Simulation summary

crystal; system; theory; remark; result
edge-site Si(OH)₂-Si bond of a Si10 cluster model of H-terminated Si(100), oxidized in water by a H₂O₂ + HF mixture; 3 extra waters included explicitly, relative to the preassociated etchant at 1 M, multistep oxidation path; ωB97M-V/C-PCM//B3LYP-D4; "this method missed its lab check; in ωB97M-V/SMD it lies below a neighboring minimum, so is no barrier from that side"; activation free energy ΔG‡ from the isolated reactants to TS1 at 25 °C (H transfer with formation of the Si-O bond) 63.8 kJ/mol
bare Cu(111) slab; "surface Cu atom (bonded to 9 Cu, and to N of the adsorbate; 0.2 Å above the adsorbate-free surface's top heavy atom) beside intact adsorbed SiH2(NEt2)2, at a coverage of 0.67/nm²"; PBEsol ΔSCF on r2SCAN+rVV10 geometries; its lab check passed, but had no case like this; "Cu 2p3/2 binding energy (referenced to the Fermi level, calibrated to one measured line) 932.56 eV; ΔEB(Cu 2p3/2) relative to the substrate line -0.25 eV"